{"formula": "[In(C₂F₃O₂)(H₂O)₅]2+ cation in aqueous media", "case": "octahedral, singlet, ligand bound by 1 carboxyl O; ligand, in any protonation state: trifluoroacetate", "xc": "ωB97M-V/SMD//B3LYP-D4 with no outer waters", "Wiberg bond order from In to the ligand's carboxyl O": 0.38, "lowest Wiberg bond order from In to water": 0.31, "highest Wiberg bond order from In to water": 0.34}
{"formula": "aqueous [In(C2H2O2S)(H2O)4]⁺", "case": "distorted octahedral, singlet, ligand bound by 1 carboxyl O and 1 thiol S; ligand, in any protonation state: thioglycolate", "xc": "ωB97M-V/SMD//B3LYP-D4 with no outer waters", "Wiberg bond order from In to the ligand's carboxyl O": 0.37, "Wiberg bond order from In to the ligand's thiol S": 0.83, "lowest Wiberg bond order from In to water": 0.26, "highest Wiberg bond order from In to water": 0.28}
{"formula": "[In(C₄H₅O₆)(H₂O)₅]2+ cation in aqueous media", "case": "octahedral, singlet, ligand bound by 1 carboxyl O, protonated at alcohol O ×2 and carboxyl O; ligand, in any protonation state: L-tartrate", "xc": "ωB97M-V/SMD//B3LYP-D4 with no outer waters", "Wiberg bond order from In to the ligand's carboxyl O": 0.39, "lowest Wiberg bond order from In to water": 0.31, "highest Wiberg bond order from In to water": 0.33}
{"formula": "aqueous [In(C4H3O4)(OH)(H2O)4]⁺", "case": "octahedral, singlet, ligand bound by 1 carboxyl O, protonated at carboxyl O; ligand, in any protonation state: maleate", "xc": "ωB97M-V/SMD//B3LYP-D4 with no outer waters", "Wiberg bond order from In to the ligand's carboxyl O": 0.37, "Wiberg bond order from In to hydroxide": 0.61, "lowest Wiberg bond order from In to water": 0.27, "highest Wiberg bond order from In to water": 0.30}